{"formula": "Cu", "sg": "Fm-3m", "case": "ordered Y-for-Cu substitution (1 per 16 Cu sites), neutral Cu15Y cell, space group Im-3m", "xc": "PBEsol", "mean lattice constant a (of the host's cell) [Å]": 3.665}
{"formula": "the aqueous oxidation of the Si-Si bond of SiH2(SiH3)-SiH3 (a cluster model of silicon) by HO2⁻", "case": "2 further explicit waters, etchant at 1 mol/L, multistep oxidation", "xc": "PBE0-D3(BJ)/SMD//B3LYP-D4", "remark": "this method missed its lab check; the change with temperature is unreliable", "log10 of the Eyring rate per bond in s⁻¹ (80 °C, 1 mol/L of etchant)": 3.9}
{"formula": "dissociation of adsorbed cyclo[CH(SiH3)CHCHCHCH] into adsorbed Cp and adsorbed SiH3 on Mo/Si-terminated tetragonal MoSi2(110)", "xc": "r²SCAN+rVV10//rev-vdW-DF2", "remark": "not checked against measurements", "reaction energy (each species adsorbed separately) [eV]": 0.35}
{"formula": "amorphous SiO2 with 4.1 OH per nm²", "case": "band of the Si-O stretch of OH bonded to Si (mixed with the motion of the slab's own bonds; 4 modes per cell) at the reacting site before the step O-H* + SiH3(NiPr2) → O-SiH3* + HNiPr2, 1.5 nm² cell", "xc": "PBEsol", "remark": "not checked against measurements; one small patch, and a learned potential made the glass", "infrared intensity (per cell, field normal to the surface) [km/mol]": 200}
{"formula": "bare Mo(110)", "case": "C atom (bonded to H, 2 C and Mg, and to Mo of the surface; one of 2 alike) of intact adsorbed MgCp2, coverage 0.89 per nm²", "xc": "PBEsol ΔSCF on r²SCAN+rVV10 geometries", "remark": "not checked against measurements; partly dissociated, with a bond stretched by over 18%", "core-level C 1s binding-energy shift (relative to C bonded to H, 2 C and Mg in gaseous MgCp2, after adding the adsorbate-free surface's work function) [eV]": -0.92}
{"formula": "AlN", "case": "(Si_{Al}–Zr_{Al}) defect complex, charge 0, spin 1, about C1 symmetry, nucleus: Al with 4 N at 1.89 to 1.94 Å, 2.8 Å from the atom with the most spin", "xc": "DD-PBE0 on HSE06 geometries", "remark": "the isotropic part lacks core polarization", "isotropic ²⁷Al hyperfine coupling a [MHz]": -2.52, "axial ²⁷Al hyperfine coupling b (A∥ = a + 2b) [MHz]": 1.99}
{"formula": "hydroxyl-covered monoclinic HfO2(001) with 7.6 bridged OH groups per nm²", "case": "band of the bend of OH bonded to two Hf (the 2nd highest in wavenumber of 5 such; 4 modes per cell) at the reacting site before the step O-H* + HfCl4 → O-HfCl3* + HCl, A_cell = 1.1 nm²", "xc": "PBEsol", "remark": "such values missed their lab check in r2SCAN+rVV10", "harmonic wavenumber (intensity-weighted mean) [cm-1]": 661}
{"formula": "amorphous Ga-Zn oxide (Ga:Zn = 1:2)", "case": "metal atom (of those within 4 Å) whose 1s level changes most at interstitial H (charge +1)", "xc": "HSE06 ΔSCF on r²SCAN geometries", "remark": "not checked against measurements; a learned potential made the glass; some sites include a lasting rearrangement of the glass", "scatter (1σ) of the core-level Zn 2p binding-energy shift (over 17 sites where that is Zn) [eV]": 0.41}
{"formula": "amorphous Ga-Zn-O with Ga:Zn = 1:1", "case": "Ga atom (bonded to 4 O; 3.00 Å from the defect) at interstitial H (charge -1; as a hydroxyl; nearest metals Ga at 2.4 Å, Zn at 2.5 Å, Zn at 2.5 Å, Ga at 2.8 Å and Ga at 3.0 Å)", "xc": "r2SCAN", "remark": "such values missed their lab check; a learned potential made the glass; metals trap two of the electrons", "quadrupole coupling C_Q of ⁷¹Ga [MHz]": -14.0, "field-gradient asymmetry η": 0.85}
{"formula": "reaction 5 MoOCl4(g) + 13/2 Si2H6(g) → Mo5Si3(s) + 5 SiCl4(g) + 5 SiO(g) + 39/2 H2(g)", "xc": "ωB97M-V with measured sublimation enthalpies and rev-vdW-DF2's formation energy of the solid", "remark": "this method missed its lab check", "reaction enthalpy at 298 K [eV]": -20.79}
{"formula": "the reaction Ru(CH2CHCH2)2(cod)* → Ru(CH2CHCH2)(CH2CCH2)(cod)* + H* on Ru(0001) precovered with 1.9 CH2CHCH2 per nm²", "case": "1.59 nm² cell, cod: 1,5-cyclooctadiene", "xc": "optB88-vdW//rev-vdW-DF2", "remark": "the same calculation in rev-vdW-DF2 missed its lab check on clean surfaces' barriers; it binds differently on the clean surface", "energy of the transition state less that on the clean surface, both relative to the gas [eV]": 0.41}
{"formula": "m-ZrO2", "case": "(Ga_{Zr}–V_{O}) defect complex, charge -2, spin 1/2, on the O site with 3 Zr at a mean 2.09 Å, about C1 symmetry, nucleus: Zr with 7 O at 2.04 to 2.27 Å, 3.46 Å from the atom with the most spin", "xc": "DD-PBE0 on HSE06 geometries", "remark": "not checked against measurements", "quadrupole coupling eQVzz/h of ⁹¹Zr [MHz]": -26.0}
{"formula": "a free-standing (01-12) film of 8 cation layers cut from α (corundum, R-3c) Al2O3", "case": "indexed on a 4.8 × 4.8 × 13.0 Å cell, 2×2 cell, bare, doped with 2 Mg for Al and 1 O vacancy per 97 Å² cell, dopants in the second cation layer", "xc": "LDA on r²SCAN+rVV10 geometries", "remark": "not checked against measurements; includes a move of the O vacancy to the surface", "solution energy (taking up rock-salt MgO and giving off corundum) [eV per Mg]": 0.716, "change on doping in the vacuum-level step (face near the dopants minus far face) [eV]": -0.18}
{"formula": "rutile TiO2", "sg": "P4_2/mnm", "case": "Tc_{Ti} center, charge -1, spin 1, about D2h symmetry, nucleus: O with 3 Ti at 1.93 to 1.99 Å, 5.39 Å from the atom with the most spin, mean of 4 alike", "xc": "HSE06", "remark": "the sign means little, as η is near 1", "quadrupole coupling eQVzz/h of ¹⁷O [MHz]": 1.66, "field-gradient asymmetry η": 0.91}
{"formula": "β-Ga2O3:Pb (C2/m) with [Pb] = 1.6×10²¹ cm⁻³ (4.17% of the Ga sites)", "case": "uncharged dopants in a regular array, each next to 6 oxygen atoms, r2SCAN lattice as before doping, mirror-only site symmetry, SOC ignored", "xc": "TASK on r²SCAN geometries", "remark": "not checked against measurements; another form is close in energy, and other methods may prefer it", "magnetic moment per dopant [μB]": 1, "magnetic moment on Pb [μB]": 0.38, "magnetic moment on Pb's neighbors [μB]": 0.61}
{"formula": "amorphous In-Zn-O with In:Zn = 2:1", "case": "O atom (bonded to 3 In and 1 Zn; 3.74 Å from the defect) at an O vacancy (charge 0; the missing O was bonded to 4 In; nearest metals In at 1.7 Å, In at 2.4 Å, In at 2.5 Å, In at 2.8 Å and Zn at 3.7 Å)", "xc": "LAK on r²SCAN geometries", "remark": "such values missed their lab check; a learned potential made the glass; includes a lasting rearrangement of the glass", "quadrupole coupling C_Q of ¹⁷O [MHz]": -2.05}
{"formula": "protonolysis channel of the gas-phase PtF6 + (CH3)3CNH2 reaction leading to Pt((CH3)3CNH)F5 + HF", "xc": "r²SCAN-D4//ωB97X-D3(BJ)", "remark": "the same calculation in ωB97M-V missed its lab check on activation energies; strong spin-orbit coupling is left out", "activation enthalpy at 298 K (from separated reactants, triplet path) [kJ/mol]": -46.0}
{"formula": "conversion of adsorbed cod and O into adsorbed cyclo[CH2CH2CHCHCH2CHCHCH] and OH on Rh(100)", "case": "cod: 1,5-cyclooctadiene", "xc": "RPBE//rev-vdW-DF2", "remark": "not checked against measurements", "reaction energy (each species adsorbed separately) [eV]": -0.58}
{"formula": "silicon adatom on niobium (100)", "xc": "transition-state theory on PBEsol with r²SCAN+rVV10's prefactor", "remark": "the same calculation in r2SCAN+rVV10 missed its lab check on barriers; the prefactor is assumed, and may be tenfold off", "rate per path of exchange with a surface atom (25 °C) [s⁻¹]": 2.7e-19, "rate per path of exchange with a surface atom (100 °C) [s⁻¹]": 5.8e-13, "rate per path of exchange with a surface atom (250 °C) [s⁻¹]": 9.4e-06, "rate per path of exchange with a surface atom (400 °C) [s⁻¹]": 0.093}
{"formula": "the gas-phase dissociative electron attachment e⁻ + MoO2H(iPr-amd) → Mo(O)H(iPr-amd)⁻ + O", "case": "iPr-amd: N,N'-diisopropylacetamidinato", "xc": "ωB97M-V//ωB97X-D3(BJ)", "remark": "not checked against measurements", "thermochemical threshold energy at 0 K [eV]": 5.44}
{"formula": "Pca2_1 Hf0.5Zr0.5O2(111) ferroelectric capacitor with Pt(111) electrodes under short-circuit boundary conditions", "case": "6 cation planes thick, ordered alloy, fcc Pt strained to fit the film, abrupt single-domain model, polarization counted from cubic fluorite, with La in place of all the outermost cations and 1/2 O removed for each outermost cation at its top interface, polarized away from the top interface", "xc": "PBEsol on r²SCAN+rVV10 geometries", "remark": "not checked against measurements; an electrode reconstructed in the reference capacitor", "shift of the top interface's electron barrier from the stoichiometric interface's [eV]": 0.92}
{"formula": "Nb_Te defect in a free-standing 2H-MoTe2 monolayer", "xc": "dielectric-dependent range-separated hybrid r²SCAN", "remark": "the defect holds the carrier little better than the perfect sheet does; such values missed their lab check", "transition level above valence band (-1/-2) [eV]": 2.12, "transition level below conduction band (-1/-2) [eV]": -0.22, "transition level relative to the vacuum level (-1/-2) [eV]": -3.28}
{"formula": "thermal ALD of Ni2Al3 on Al-terminated Ni2Al3(10-11) from Ni(iPr-dad)2, then Al(N(CH3)2)3, then H2", "case": "doses: 10 Pa for 2 s then 100 Pa for 10 s then 100 Pa for 10 s, with 5 s purges, iPr-dad: 1,4-diisopropyl-1,4-diazabutadiene", "xc": "a mean-field microkinetic model on RPBE//rev-vdW-DF2 (worse than guessing on published processes)", "remark": "this model missed its lab check; the precursor already loosens a ligand as it lands; the model has no sink for the precursor's carbon, so any that stays limits growth; no growth of Ni2Al3, with solid C favoured; that may be false, as this functional puts deposition too far uphill", "net Al growth per cycle (200 °C) [atoms/nm²]": 0.00, "net Ni growth per cycle (200 °C) [atoms/nm²]": 0.00, "net Al growth per cycle (300 °C) [atoms/nm²]": 0.00, "net Ni growth per cycle (300 °C) [atoms/nm²]": 0.00, "net Al growth per cycle (400 °C) [atoms/nm²]": 0.18, "net Ni growth per cycle (400 °C) [atoms/nm²]": 0.00}
{"formula": "O_i in a supercell of m-HfO2(001) between Ti3AlC(001) electrode slabs", "case": "in m-HfO2, 4.7 Å from the electrode surface plane at interface 1, areal density 7.5×10¹³ cm⁻²", "xc": "LAK", "remark": "one site in one model; the defect moves or rebonds away from this site; includes a wider rearrangement of the stack; far spins add noise; only one void was searched; not checked against measurements", "formation energy at the electrode's Fermi level (against O2 molecules) [eV]": -5.55}